First-principles data

At the r2SCAN+rVV10 level, C<sub>10</sub>H<sub>14</sub>O<sub>2</sub> (Cc) shows a distance to the next valence band of 0.00 eV.